Calculated properties

| Crystal | Space group | System | Theory | Remark | Result |
|---|---|---|---|---|---|
| cubic Y2O3 | Ia-3 | N on O's site next to interstitial H, charge 0, C1 symmetry, local vibrational mode: the 3rd highest of 3, a bend or wag of H across its bond to N | HSE06 at r2SCAN's lattice | - | mode frequency (harmonic) 729 cm-1 |
| bare WC(0001), ending in W | - | ordered monolayer of the carboxylic acid C9H18O2 (R-COOH → RCOO* + ½ H2, R = octyl), molecular coverage 3.9 nm⁻², 2 per periodic cell | rev-vdW-DF2 | a carboxylate has bent over, and binds through its carbon too | tail gauche bond count 0 per cell; number of adsorbate–surface bonds averaged over the molecules 3.5 per molecule; average O–W bond length (molecule–surface) 2.06 angstrom; average C–W bond length (molecule–surface) 2.50 angstrom |
| the gas-phase dissociation Cu(nacnac)(CNMe) → Cu(nacnac) + CNMe | - | CNMe: methyl isocyanide, nacnac: N,N'-dimethyl-2,4-pentanediiminato | ωB97M-V//ωB97X-D3(BJ) | not checked against measurements | 0 K bond dissociation energy 1.36 eV |
| clean CoSi2(111) with the surface stacking sequence Si/Co/Si | - | I atom (bonded to Si and Co of the surface; one of 2 alike) of reacted SiI4 (split into I2Si (on Co and Si) and 2 × I (on Co and Si)), adsorbate coverage of 0.91 per nm² | r2SCAN ΔSCF on r2SCAN+rVV10 geometries | its lab check passed, but had no case like this; other products may be lower | I 3d5/2 BE (vs. EF, one-point calibration to experiment) 619.51 eV |
| RuAl | Pm-3m | randomly placed Si atoms on Al sites, 11.8 per 100 lattice sites, or 24% of the Al sites | GGA-PBEsol | - | typical Si–Si NN distance 3.04 angstrom; typical interatomic distance from silicon to the closest aluminum atom 2.94 angstrom; typical interatomic distance from silicon to the closest ruthenium atom 2.49 angstrom; typical Al–Al NN distance 2.92 angstrom; typical interatomic distance from aluminum to the closest ruthenium atom 2.55 angstrom; typical Ru–Ru NN distance 2.89 angstrom |
| single Mg_ad on bare, dimerized Ge(100) (buckled, p(2×2)) | - | adsorbed without reacting with the surface | rev-vdW-DF2 | the same calculation in r2SCAN+rVV10 missed its lab check | energy gain on adsorption of an isolated atom, E(slab) + E(free atom) − E(adatom/slab) 1.51 eV |
| aqueous cleavage of the Zn-O bond of Zn(OH)(H2O)2-OIn(OH)2(H2O) (a cluster model of an oxide of In, Ga, Zn or Sn, such as IGZO or ITO) by oxalic acid | - | 3 additional explicit H₂O, etchant at 1 mol L⁻¹, path starting with binding of the new group at the metal center | ωB97M-V/SMD//B3LYP-D4 | this method missed its lab check; the change with temperature is unreliable; the metal has fewer neighbors than in many solids, so may react far more easily than its film; the metal may hold too few waters; ωB97M-V's barriers on metals are below measured ones; forms with a further bridge, which can be much lower, were left out | activation free energy at 80 °C (largest rise from the reactants or any earlier minimum) 30.7 kJ/mol; log₁₀(k_TST/s⁻¹) per bond (80 °C, [etchant] = 1 M) 8.3 |
| alpha-quartz silicon(IV) oxide | #154 | C_Si-N_O, ground-state configuration in each charge state | r²SCAN | not checked against measurements | acceptor ionization energy (0/-1) 3.06 eV; d(ET − EV)/dp, 0/-1 level 18 meV/GPa; shift per unit pressure of the (0/-1) trap depth measured from the conduction band edge, EC − ET 75 meV/GPa |
| monoclinic hafnium dioxide | - | Br_O, charge 0, spin 1/2, on the O site with 3 Hf at a mean 2.08 Å, about C1 symmetry, nucleus: Hf with 7 O at 2.04 to 2.23 Å, 3.24 Å from the atom with the most spin | HSE | hardly checked against measurements for such a metal; the orbital term is left out, and may be large; the isotropic part lacks core polarization | ¹⁷⁷Hf HFC principal value Aii (lowest in magnitude) 6.38 MHz; principal component of A(¹⁷⁷Hf) with the second-largest magnitude 7.31 MHz; largest-magnitude principal value of the ¹⁷⁷Hf hyperfine tensor 8.11 MHz |
| amorphous Si3N4 with NH2 and NH surface densities of 4.3 and 4.3 nm⁻², respectively | - | C atom (in a molecule with no bond to the surface; bonded to 3 F and C; one of 2 alike) of intact adsorbed hexafluoroacetylacetone (enol), adsorbate coverage of 0.86 per nm² | HSE06 ΔSCF on r2SCAN+rVV10 geometries | not checked against measurements; one small patch, and a learned potential made the glass; the surface is metastable, as it has a lower form; at best metastable, as a reacted form is lower; less sure, as electrons probably drifted into a level that the hole pulls down | C 1s binding energy shift referenced to gas-phase 1,1,1,5,5,5-hexafluoro-2,4-pentanedione (C bonded to 3 F and C), mean over 2 such atoms -1.84 eV |
| alpha-quartz germanium oxide | #152 | S_O, charge +1, spin 1/2, about C1 symmetry, nucleus: O with 2 Ge at 1.74 to 1.75 Å, 2.94 Å from the atom with the most spin | PBEsol on HSE06 geometries | a lower, rearranged state exists | ¹⁷O Fermi contact term -0.80 MHz; ¹⁷O anisotropic HFCC A_aniso (A∥ = A_iso + 2A_aniso) -5.65 MHz; ¹⁷O quadrupolar coupling constant CQ -7.24 MHz; Voronoi spin population of the atom 0.034 electrons |
| amorphous In-Ga-Zn oxide (In:Ga:Zn = 2:1:3) | - | O atom (of a hydroxyl; neighbours Zn at 1.98 Å (which has 4 O), Zn at 2.00 Å (4 O), Zn at 2.09 Å (4 O); H at 1.022 Å; 1.02 Å from the defect) at interstitial H (charge +1; as a hydroxyl; nearest metals Zn at 2.3 Å, Zn at 2.3 Å, Zn at 2.7 Å, Zn at 2.7 Å and Ga at 2.8 Å) | r2SCAN with half a core hole | such values missed their lab check; a learned potential made the glass | chemical shift of the O K absorption edge onset vs. the same atom with the defect absent 2.17 eV; O K-edge XAS spectral centroid relative to that of the same atom in the absence of the defect 1.54 eV |